Calculated properties

crystal, space group, theory, formation energy per atom [eV/atom], observed
TlPuS2O8, C2/m, DFT (r2SCAN), -1.94, -
Ga3Ba2Si2, C2/m, DFT (r2SCAN), -0.41, -
AlAuNi, I4mm, DFT (r2SCAN), -0.37, -
Dy5Ga3, I4/mcm, DFT (r2SCAN), -0.59, -
Ti6MnFe, I4/mmm, DFT (r2SCAN), -0.04, -
KTi2Cl7, P21/m, r2SCAN+U+rVV10, -1.98, -
TiMn3, Cm, DFT (r2SCAN), -0.08, -
Ga2Mn6CN, Fm-3m, DFT (r2SCAN), -0.31, -
WC-type CrC, -, DFT (r2SCAN), 0.09, -
CsBrO3, R3m, DFT (r2SCAN), -0.69, "formation enthalpy = -374.5 kJ/mol, or -0.7763 eV/atom (single crystal, 298 K)"
NiZrSi3, Cmmm, DFT (r2SCAN), -0.63, -
Cu14RhNi, Amm2, DFT (r2SCAN), 0.02, -
Ga2IrRhMn2Ti2, P-4m2, DFT (r2SCAN), -0.61, -
VTi4B6, Cmmm, DFT (r2SCAN), -0.88, -
K2CrRh2S6, C2/m, DFT (r2SCAN), -0.93, -
Ag2TeS3, Cc, DFT (r2SCAN), -0.09, -
Cu2ScCaSi2, P-3m1, DFT (r2SCAN), -0.57, -
C4H3NO3, P2_1/c, r2SCAN+rVV10, -0.57, -
LaIrCl, P-3m1, r2SCAN+rVV10, -1.67, -
Np3PbTl2O12, R-3m, DFT (r2SCAN), -2.28, -
SnAl2Sr3Ge, Imm2, DFT (r2SCAN), -0.60, -
Cs2NaCaCl5, Cmc21, r2SCAN+rVV10, -2.43, -
Cu2La5, C2/c, DFT (r2SCAN), -0.07, -
Ac3Re2O10, C2/m, DFT (r2SCAN), -2.87, -